{"compound": "Fe4PtNi3", "space_group": "R3m", "method": "PBEsol", "density of states within about 0.2 eV of the Fermi energy [states/eV per atom]": 1.108, "near-EF spin polarization [%]": -63.75, "highest spin magnetic moment among all atomic sites [Bohr magnetons]": 2.695}
{"compound": "In3Al2N2P3", "space_group": "Imm2", "system": "(100) surface, 7.5 Å film", "method": "HSE06", "average nearest-neighbor distance ⟨dNN⟩ [Å]": 2.195, "height difference between the highest and lowest nuclei in the film [Å]": 7.293, "shortest interatomic distance d_min [Å]": 1.839}
{"compound": "Ca₃Sn(0001)", "space_group": "P6₃/m", "system": "11.0 Å film", "method": "HSEsol", "remark": "doubtful: it includes the strain energy of another functional's geometry", "surface energy σ [J m-2]": 0.70}
{"compound": "cubic SrTiO₃", "system": "zirconium at the strontium position, 25% Zr", "method": "TASK", "remark": "doubtful: the cells may differ in a second way, such as a distortion that only some of them made, so their differences needn't come from the stated change", "total spin moment ms of the cell [Bohr magnetons]": 2, "highest spin magnetic moment among all atomic sites [Bohr magnetons]": 0.471}
{"compound": "RbAuBr₄(001)", "space_group": "P2₁/c", "system": "4.4 Å film", "method": "sX-LDA", "calculated direct band gap [eV]": 2.017}
{"compound": "Hf2ZrNbS8", "space_group": "Pm", "system": "sheet, 1 layer", "method": "r²SCAN+rVV10+SOC", "electron work function [eV]": 5.52}
{"compound": "Y₂CuTe(100)", "space_group": "Cmcm", "system": "8.1 Å film", "method": "HSE06", "calculated VBM–CBM gap [eV]": 0.00}
{"compound": "Sc₄AsTe₄(010)", "space_group": "C2/m", "system": "4.0 Å film", "method": "r2SCAN", "average nearest-neighbor distance ⟨dNN⟩ [Å]": 2.704, "height difference between the highest and lowest nuclei in the film [Å]": 3.379, "shortest interatomic distance d_min [Å]": 2.557}
{"compound": "Bi3SbTe6", "space_group": "P21/m", "system": "Si substituting for Bi (site 2 of 3), 1 in 12", "method": "LDA", "remark": "doubtful: it includes the strain energy of another functional's geometry", "substitutional energy [eV]": 1.11}
{"compound": "Ni₃InSnS₂", "space_group": "R3̄m", "system": "neutral indium monovacancy, 28-atom cell", "method": "SCAN", "density of states within about 0.4 eV of the Fermi energy [states/eV per atom]": 0.441}
{"compound": "LaYAu₂Ge₂", "space_group": "Imm2", "method": "r2SCAN", "remark": "doubtful: the cell and its end members may not have kept one structure", "excess enthalpy over a mechanical mixture of P63/mmc LaAuGe and P63/mmc YAuGe [meV/atom]": 15.14}
{"compound": "Zr₂Co₃Si₄(110)", "space_group": "Cmce", "system": "4.8 Å film", "method": "LDA", "density of states within about 0.2 eV of the Fermi energy [states/eV per atom]": 0.851}